Computed values

crystal, symmetry, system, method, result
NbVI6, P2/m, -, r2SCAN+rVV10, density 5.44 g/cm³; energy above competing phases 86 meV/atom; cohesive energy 3.15 eV/atom; states at Fermi level 0.22 per eV per atom
MgCoGe, P4/nmm, "double counting: fixed, kelvin: 600", "PBEsol+DMFT at 600 K with a fixed double counting, paramagnetic", "paramagnet's gap by DMFT 0.0 eV; mass enhancement by DMFT 1.3; electronic heat capacity coefficient γ by DMFT, per formula unit 5.4 mJ/(mol K²); paramagnet's largest lasting local moment along one axis by DMFT 0.2 μB; largest instantaneous local moment along one axis by DMFT 1.37 μB"
BiHfO3Br, P4/nmm, -, r2SCANh, energy of formation -2.44 eV per atom
NaMg3InTe5, C2221, -, DD-r2SCANH with spin-orbit coupling, calculated band gap 2.95 eV